Crystal, Case, Theory, Remark, net Bader charge of the molybdenum atom in the ground state [e], "Bader charge on core-ionised Mo, counting the hole's positive charge [e]"
0.5 ML O(3-fold hollow)/Mo(110)-(2×1), "surface Mo atom (bonded to O and 10 Mo, and to 2 F of the adsorbate; 1.1 Å below the adsorbate-free surface's top heavy atom) beside intact adsorbed MoF6, coverage = 0.89/nm2", r2SCAN on r2SCAN+rVV10 geometries, "partly dissociated, with a bond stretched by over 18%; at best metastable, as a reacted form is lower; a bond of the surface opens", 0.59, 0.15